Calculated properties

clean W(110) surface, surface W atom (bonded to 10 W, and to Ti of the adsorbate; 0.1 Å below the adsorbate-free surface's top heavy atom; W-W 2.63 to 3.27 Å, W-adsorbate Ti 3.26 Å) beside the adsorbed product of the step Ti(NMe2)4 → Ti(NMe2)3* + NMe2*, coverage 0.88 per nm²
functional: r²SCAN on r²SCAN+rVV10 geometries
remark: the product may have lower forms
Bader effective charge of tungsten in the ground state: -0.13 e
final-state partial charge on W from Bader analysis, including the charge of the core hole: -0.71 e